Computed values

Calculations on polar orthorhombic Hf0.5Zr0.5O2 (space group 29) with cation-site Gd at 12.5% and compensating O vacancies on 3.12% of the O sublattice (biaxially strained (-2%) (111) film, one Hf14Zr14Gd4O62 special quasi-random supercell, monodomain state, direction 1 the long axis and direction 3 the polar axis, with P measured from fluorite) with r2SCAN+rVV10 (remark: not checked against measurements) yield an elastic constant C11 of 376 GPa, an elastic constant C22 of 391 GPa, an elastic constant C33 of 392 GPa, an elastic constant C23 of 143 GPa, an elastic constant C13 of 139 GPa and an elastic constant C12 of 164 GPa.

With LDA, we obtain for orthorhombic (oIII, Pca2_1) Hf0.75Zr0.25O2 with 6.25% of its oxygen sites left vacant without charge compensation (at zero stress, single quasirandom Hf24Zr8O60 supercell without domain walls, tensor axes: 1 long axis, 3 along P (P = 0 in fluorite)) (remark: not checked against measurements) an elastic constant C11 of 396 GPa, an elastic constant C22 of 382 GPa, an elastic constant C33 of 334 GPa, an elastic constant C23 of 126 GPa, an elastic constant C13 of 128 GPa and an elastic constant C12 of 166 GPa.

Calculations on polar orthorhombic (Pca21) HfO2 with In on 6.25% of the cation sites and Nb on 6.25% of the cation sites (at zero stress, single quasirandom Hf28In2Nb2O64 supercell without domain walls, tensor axes: 1 long axis, 3 along P (P = 0 in fluorite)) with r2SCAN (remark: not checked against measurements) yield an elastic constant C11 of 354 GPa, an elastic constant C22 of 404 GPa, an elastic constant C33 of 397 GPa, an elastic constant C23 of 131 GPa, an elastic constant C13 of 100 GPa and an elastic constant C12 of 136 GPa.

With PBEsol, we obtain for wurtzite GaN containing 33.3 at.% lutetium relative to total cations ((0001) film, +3% biaxial strain, one Ga32Lu16N48 SQS, single-domain) (remark: not checked against measurements) an elastic constant C11 of 224 GPa, an elastic constant C12 of 107 GPa, an elastic constant C13 of 105 GPa, an elastic constant C33 of 176 GPa and an elastic constant C44 of 80 GPa.

Calculations on Zn-Ti co-doped wurtzite AlN with 4.17% Zn and 4.17% Ti on the cation sites (0 GPa, Al44Zn2Ti2N48 quasirandom supercell, single configuration, one polar domain) with LDA (remark: not checked against measurements) yield an elastic constant C11 of 380 GPa, an elastic constant C12 of 146 GPa, an elastic constant C13 of 118 GPa, an elastic constant C33 of 348 GPa and an elastic constant C44 of 109 GPa.

With r2SCAN+rVV10, we obtain for polar orthorhombic ZrO2 (space group 29) with cation-site Dy at 18.8% and compensating O vacancies on 4.69% of the O sublattice (at zero stress, single quasirandom Zr26Dy6O61 supercell without domain walls, tensor axes: 1 long axis, 3 along P (P = 0 in fluorite)) (remark: not checked against measurements; the polar phase is strongly distorted; a more distorted form of the stress-free polar phase is lower) an elastic constant C11 of 310 GPa, an elastic constant C22 of 377 GPa, an elastic constant C33 of 375 GPa, an elastic constant C23 of 132 GPa, an elastic constant C13 of 102 GPa and an elastic constant C12 of 128 GPa.

Calculations on polar orthorhombic ZrO2 (space group 29) with cation-site Al at 6.25% and compensating O vacancies on 1.56% of the O sublattice (biaxially strained (+1%) (001) film, one Zr30Al2O63 special quasi-random supercell, monodomain state, direction 1 the long axis and direction 3 the polar axis, with P measured from fluorite) with PBEsol (remark: not checked against measurements) yield an elastic constant C11 of 272 GPa, an elastic constant C22 of 353 GPa, an elastic constant C33 of 361 GPa, an elastic constant C23 of 122 GPa, an elastic constant C13 of 91 GPa and an elastic constant C12 of 100 GPa.

Calculations on the noncentrosymmetric orthorhombic Pca2₁ polymorph of Hf0.5Zr0.5O2 (biaxially strained (+3%) (011) film, one Hf16Zr16O64 special quasi-random supercell, monodomain state, direction 1 the long axis and direction 3 the polar axis, with P measured from fluorite) with r2SCAN+rVV10 (remark: not checked against measurements) yield an elastic constant C11 of 190 GPa, an elastic constant C22 of 347 GPa, an elastic constant C33 of 349 GPa, an elastic constant C23 of 99 GPa, an elastic constant C13 of 33 GPa and an elastic constant C12 of 64 GPa.

Calculations on wurtzite AlN containing 8.33 at.% boron relative to total cations ((0001) film, +1% biaxial strain, one Al44B4N48 SQS, single-domain) with r2SCAN+rVV10 (remark: not checked against measurements) yield an elastic constant C11 of 402 GPa, an elastic constant C12 of 129 GPa, an elastic constant C13 of 112 GPa, an elastic constant C33 of 368 GPa and an elastic constant C44 of 131 GPa.

With r2SCAN, we obtain for Ca-Si co-doped wurtzite AlN with 16.7% Ca and 16.7% Si on the cation sites ((0001) film, +2% biaxial strain, one Al32Ca8Si8N48 SQS, single-domain) (remark: not checked against measurements) an elastic constant C11 of 281 GPa, an elastic constant C12 of 104 GPa, an elastic constant C13 of 96 GPa, an elastic constant C33 of 263 GPa and an elastic constant C44 of 100 GPa.

Calculations on Ca-Zr co-doped wurtzite Al0.75Sc0.25N with 2.08% Ca and 2.08% Zr on the cation sites (0 GPa, Al34Sc12ZrCaN48 quasirandom supercell, single configuration, one polar domain) with HSE06 (remark: not checked against measurements) yield an elastic constant C11 of 318 GPa, an elastic constant C12 of 145 GPa, an elastic constant C13 of 129 GPa, an elastic constant C33 of 240 GPa and an elastic constant C44 of 102 GPa.

With LDA, we obtain for wurtzite Al0.83Sc0.17N containing 8.33 at.% indium relative to total cations (0 GPa, Al36Sc8In4N48 quasirandom supercell, single configuration, one polar domain) (remark: not checked against measurements) an elastic constant C11 of 327 GPa, an elastic constant C12 of 148 GPa, an elastic constant C13 of 128 GPa, an elastic constant C33 of 272 GPa and an elastic constant C44 of 96 GPa.